First-principles data

## cleavage of CH4* into CH3* and H* on Al3Sc(111) with Al/Sc termination and 8.6 preadsorbed CH3 per nm², in-plane cell area 1.16 nm²
harmonic transition-state theory on RPBE//rev-vdW-DF2 results
log10 of the reverse rate constant in s⁻¹ at 300 °C, per site at unit coverages: 4.7
common logarithm of the reaction probability per surface collision from the gas phase at 300 °C, layer blocking not included: -24.0

## diamond cubic silicon in Fd-3m, Fe_{i}-Au_{Si}, charge 0, spin 3/2, about Cs symmetry, nucleus: Si with 4 Si at 2.34 to 2.41 Å and 1 Fe at 2.40 Å, 2.4 Å from the atom with the most spin, mean of 2 alike
HSE06 results
spin density integrated over the atom's Voronoi cell: 0.039 electrons
s contribution to the site's PAW-sphere spin magnetisation: -0.001 electrons
PAW-sphere p spin population of the atom: 0.013 electrons
d contribution to the site's PAW-sphere spin magnetisation: 0.002 electrons

## Zn_i near the a-Al2O3/a-InGa3Zn2O8 interface, 4.8 Å into the amorphous Al2O3 from interface 2, bonded to 4 O at charge +2
r2SCAN results
remark: one site in one model; shallow levels aren't counted
charge state stable throughout the band gap of amorphous InGa3Zn2O8: 2 e

## homogeneous gas-phase silylation step InF3 + Si2Cl6 → In(SiCl3)F2 + SiCl3F
ωB97X-D3(BJ) results
ΔS‡ (298 K, 1 bar, singlet path, vs. separated reactants): -158.3 J/(mol K)
ZPE correction to the singlet barrier height measured from the isolated reactants: 0.2 kJ/mol

## orthorhombic Ni2Si (dinickel silicide) in Pnma, Br_{i} defect, alternative low-energy site, Br replacing and ejecting Si, coordinated by 10 Ni and 1 Si, with one Si_Ni antisite, off-site Ni host atoms, 0.19 Å from closest ideal Si position
PBEsol on rescaled r²SCAN geometries results
remark: not checked against measurements; the whole cell distorts with the interstitial, so it may depend much on the cell's size; the small cell strains the interstitial, raising its energy
energy difference from r2SCAN's most stable Br site with 9 Ni plus 1 Si neighbors and off-lattice host Si/Ni, excluding ZPE: -0.03 eV

## reaction of S(O)2(OH)(OOH) with GeH3(GeH3) in water to give H2SO4 and GeH3(OGeH3), 1 M undissociated species in pure water, implicit solvent only
ωB97M-V/C-PCM//B3LYP-D4 results
remark: checked against only a few measurements
reaction free energy at 25 °C: -362.3 kJ/mol

## third transition state in the aqueous cleavage of the Si-O bond of Si(NH2)(OH)2-OSiH3 (a cluster model of silicon oxynitride) by HF2⁻ with NH4⁺, 3 further explicit waters, etchant at 1 mol/L, its parts already together, associative path; at this point: Si-O breaks
B3LYP-D4/C-PCM results
Si–O distance to the leaving group: 2.691 Å
imaginary-mode frequency νi (magnitude): 98 cm-1

## reaction Al(Me-amd)I2* → AlI2* + Me-amd* on Al/Cu-terminated η2-CuAl(001) (axes b < c < a), Me-amd: N,N'-dimethylacetamidinate
harmonic transition-state theory on r²SCAN+rVV10//rev-vdW-DF2 results
remark: the same calculation in rev-vdW-DF2 missed its lab check on barriers
log₁₀ of the forward rate constant kf (s⁻¹) at 200 °C: 7.8
log₁₀ of the forward rate constant kf (s⁻¹) at 300 °C: 8.9
log₁₀ of the forward rate constant kf (s⁻¹) at 400 °C: 9.6
log10 of the reverse rate constant in s⁻¹ at 300 °C, per site at unit coverages: 9.2
log10 of the reactive sticking probability at 300 °C: 0.0